{"formula": "Hf3CN2", "sg": "P2/m", "case": "O_{N} (site 1 of 3), 12.5% O doping", "xc": "r²SCAN", "a-axis lattice constant [angstrom]": 5.593, "b-axis lattice constant [angstrom]": 3.222, "c lattice constant [angstrom]": 7.872, "average nearest-neighbor distance at the 6-coordinate dopant site [angstrom]": 2.349, "lattice volume change on a per-atom basis [%]": 0.179}
{"formula": "GaAlP2", "sg": "P-4m2", "case": "neutral P_{Al}, 32-atom supercell, elemental reference states", "xc": "AM05", "remark": "doubtful: it includes the strain energy of another functional's geometry", "E_f [eV]": 3.00}
{"formula": "CoNi2Si6", "sg": "P-3m1", "case": "(11-20) surface, 7.6 Å film", "xc": "PBEsol", "density of electronic states g(E) within roughly 0.2 eV on either side of the Fermi level [states/eV per atom]": 0.272}
{"formula": "C54 TiGe2", "sg": "Fddd", "case": "neutral O interstitial, 36-atom cell", "xc": "r²SCAN", "density of electronic states g(E) within roughly 0.4 eV on either side of the Fermi level [states/eV per atom]": 0.365}